Calculated properties

MgInF5 (space group C2/c) | r2SCAN+rVV10 | bulk modulus K 95 GPa